{"compound": "CoPt2", "space_group": "C2/m", "method": "AM05", "density of states within about 0.4 eV of the Fermi level [states/eV per atom]": 1.182, "spin polarisation near the Fermi level [%]": -35.38, "largest spin moment on one atom [μB]": 1.923}
{"compound": "silicon ditelluride", "space_group": "Fd-3m", "method": "SCAN", "remark": "doubtful", "density of states within about 0.4 eV of the Fermi level [states/eV per atom]": 0.504}
{"compound": "Ga4P3N", "space_group": "Pm-3m", "method": "r2SCAN+SOC", "density of states within about 0.4 eV of the Fermi level [states/eV per atom]": 0.425}
{"compound": "MoNb2N3", "space_group": "P6_3/mmc", "method": "SCAN", "density of states within about 0.4 eV of the Fermi level [states/eV per atom]": 0.355}